Computed values

Within GLLB-SC, GeSiO$_{4}$ [Cmmm, #65] is found to have an effective mass of electrons of 0.39 m_0.

zirconium titanium sulfide (ZrTiS$_{4}$) [Pmmn, #59] was studied in HSEsol, where its calculated direct band gap equals 1.532 eV.